Calculated properties

1. dried amorphous SiO2, with strained, exposed Si and 1.4 free OH per nm², O atom (bonded to H and C; accepting an H bond from O, donating an H bond to O) of intact adsorbed acetylacetone (enol), coverage 0.69 per nm²: r2SCAN on r2SCAN+rVV10 geometries (remark: one small patch, and a learned potential made the glass; the surface is metastable, as it has a lower form; at best metastable, as a reacted form is lower) Bader effective charge of oxygen in the ground state -1.25 e, O Bader charge (core-hole state, incl. hole charge) -0.75 e, Bader electrons gained by the adsorbate upon core-hole creation (overestimates the charge transfer) 0.14